Within DFT-r2SCAN, cubic Al1 P1 V6 (space group No. 200) is found to have a bulk modulus B0 of 193 GPa.

Within r2SCAN+rVV10, tetragonal Ba1 F1 Sb1 Se2 (space group No. 129) is found to have a VB1–VB2 splitting of 0.07 eV.

Within DFT-r2SCAN, rhombohedral Na1 O6 Rh1 Sr3 (space group No. 167) is found to have a rigidity modulus of 52.4 GPa, an E of 134 GPa, a Poisson ratio of 0.28, a ρ_calc of 5.26 g/cm^3, a bulk modulus of 103 GPa and a universal elastic anisotropy index of 0.10.

Ta2Mo3 (space group I4/mmm) was studied in DFT-r2SCAN, where its calculated Eg (with SOC) equals 0.00 eV.